| Crystal | Symmetry | System | Method | Remark | Result |
|---|---|---|---|---|---|
| NiCuSb2 | P-3m1 | (0001)-oriented single crystal, current direction [11-20], completely diffuse boundary scattering at the surfaces | r2SCAN + a Boltzmann size-effect model | not checked against measurements; its bulk resistivity comes from a calculation that missed its lab check | square-wire resistivity at 295 K (5 nm wide) 28.0 μΩ cm; square-wire resistivity at 295 K (10 nm wide) 17.9 μΩ cm; square-wire resistivity at 295 K (20 nm wide) 12.8 μΩ cm |
| an isolated pair of neutral Ca and Ta atoms | - | lowest electronic state found, relative to the separate atoms | scalar-relativistic CCSD(T) | not checked against measurements; lacks spin-orbit coupling, which matters here; less sure, as one determinant describes the pair poorly | interaction energy (2.2 Å apart) 1.531 eV |
| gas-phase reaction Al(CH3CH(CH2)CH3)2Cp → Al(CH3CH(CH2)CH3)2 + Cp | - | - | a collision-limit estimate on PBE0-D3(BJ) with Lindemann falloff | not checked against measurements | log10 of an upper bound on the rate constant in s⁻¹ (300 °C, in 100 Pa of N2) -9.7 |
| an O vacancy holding two H in amorphous Ga-Zn oxide (Ga:Zn = 1:5) | - | mean over sites | HSE06 (relaxed in HSE06) | a learned potential made the glass; not checked against measurements | reaction energy per H of filling the vacancy from H2 gas (negative if favourable) (charge 0 when empty and 0 when filled, Fermi level at the conduction band minimum) -0.02 eV; reaction energy per H of filling the vacancy from H2 gas (negative if favourable) (charge +2 when empty and 0 when filled, Fermi level at the conduction band minimum) -0.47 eV |
| monoclinic (P21/c) Hf0.5Zr0.5O2 with Y on 3.12% of the cation sites, Sc on 3.12% of the cation sites and compensating vacancies on 1.56% of the O sites | - | stress-free, one quasi-random Hf15Zr15YScO63 cell | r2SCAN | not checked against measurements | shortest edge of the pseudocubic cell 5.148 Å; middle edge of the pseudocubic cell 5.211 Å; longest edge of the pseudocubic cell 5.310 Å |
| α-GeSe | Pnma | Sn atom occupying a Se lattice site | HSE06 | a further charge may be stable | highest stable charge 0.00 e; lowest stable charge -2 e |
| B-Ta2O5 | C2/c | interstitial Cu, using elemental reference phases for the atomic chemical potentials | r2SCAN with HSE06 band edges | a lower state may be missing; not checked against measurements | formation energy with Fermi level in mid gap 0.31 eV; most stable charge with Fermi level in mid gap 2 e |
| clean CoSi2(111) surface with Si–Co–Si trilayer termination | - | surface Si atom (bonded to 3 Co and 2 Si, and to Cl of the adsorbate; level with the adsorbate-free surface's top heavy atom) beside reacted SiMeCl3 (split into CH3Cl2Si (on Co and Si) and Cl (on Co and Si)), surface coverage 0.91 nm⁻² | r2SCAN ΔSCF on r2SCAN+rVV10 geometries | its lab check passed, but had no case like this; other products may be lower | core-level Si 2p3/2 binding energy (from the Fermi level, calibrated to one measured line) 99.58 eV; core-level Si 2p3/2 binding-energy shift (relative to the substrate's own line) 0.19 eV; initial-state part of the Si 2p3/2 shift (relative to the substrate's own line) 0.32 eV; final-state (screening) part of the Si 2p3/2 shift (relative to the substrate's own line) -0.13 eV |
| monoclinic HfO2 | - | interstitial Ir, spin-polarized, total moment 1 μB at charge state 0 and 0 μB at charge state -1, not the lowest-energy structure but a metastable one at charge state -1 | DD-r2SCAN | one charge is never the lowest (negative U); from an extrapolated curve; such barriers missed their lab check, and real ones can be far lower | classical capture barrier from the configuration-coordinate curves (electron capture at charge 0) 0.08 eV |
| wurtzite ZnO alloyed with Mg at 16.7% of the cation sites | - | zero stress, single Zn40Mg8O48 SQS, homogeneous polarization switching via the nonpolar h-BN-like phase | r2SCAN+rVV10 | this method missed its lab check; real films switch at far lower fields | intrinsic coercive field from the path's steepest slope (forward) 14.8 MV/cm; intrinsic coercive field from the path's steepest slope (backward) 14.8 MV/cm |
| isolated neutral N–K atom pair | - | lowest electronic state found, classical scattering, repulsive part of the potential, vs. center-of-mass energy | scalar-relativistic r2SCAN | not checked against measurements | momentum-transfer cross section (at 100 eV) 2.02 Å²; momentum-transfer cross section (at 300 eV) 1.17 Å²; momentum-transfer cross section (at 1000 eV) 0.499 Å²; momentum-transfer cross section (at 3000 eV) 0.196 Å² |
| a-InGaZnO (In:Ga:Zn = 2:1:2) | - | O atom (bonded to 1 In, 1 Ga and 1 Zn; 1.81 Å from the defect) at interstitial H (charge -1; as a hydroxyl; nearest metals Zn at 2.4 Å, Zn at 2.4 Å, Zn at 2.6 Å, In at 2.9 Å and In at 3.0 Å) | HSE06 on r2SCAN geometries | such values missed their lab check; a learned potential made the glass; it may ionize in a larger cell; metals trap two of the electrons, and in HSE06 such forms are almost never as stable as charge +1; includes a lasting rearrangement of the glass | quadrupole coupling C_Q of ¹⁷O 4.38 MHz |
| the reaction cyclo[CH(SiH)CHCHCHCH]* → (Cp)* + SiH* on Ni/Si-terminated NiSi(111) | - | - | harmonic transition-state theory on rev-vdW-DF2 | this method missed its lab check on barriers | log10 of the forward rate constant in s⁻¹ (200 °C) 8.6; log10 of the forward rate constant in s⁻¹ (300 °C) 9.6; log10 of the forward rate constant in s⁻¹ (400 °C) 10.3; log10 of the backward rate constant in s⁻¹ (300 °C, per site at unit coverages) 0.9 |
| a-InGaZnO (In:Ga:Zn = 4:2:3) | - | In atom (bonded to 5 O at 2.07 to 2.29 Å), quenched structure 4, no defects | HSE06 on r2SCAN geometries | such values missed their lab check, which had only other elements; a learned potential made the glass | quadrupole coupling C_Q of ¹¹⁵In 341 MHz |
| clean Ru(0001) surface | - | tricarbonyl(1,3-cyclohexadiene)ruthenium adsorbed on a full inhibitor layer of ethanol (bound by EtOH → C2H5O* + ½ H2; 5.7 per nm²), less one molecule per cell,, A = 1.57 nm² per cell | rev-vdW-DF2//r2SCAN+rVV10 | not checked against measurements; it binds more strongly between the inhibitors | molecular adsorption energy (negative if bound) -0.60 eV |
| zinc blende BN | - | Zr atom occupying a B lattice site | DD-RSH-CAM | not converged with the cell's size; this method missed its lab check on levels | zero phonon line (hole capture at charge 0) 5.16 eV; relaxation energy (hole capture at charge 0) 0.56 eV; mean phonon energy (hole capture at charge 0) 112 meV; lower bound on the Huang Rhys factor (hole capture at charge 0) 5.0; classical barrier to nonradiative capture (hole capture at charge 0) 9.53 eV; emission peak if radiative (hole capture at charge 0) 4.60 eV |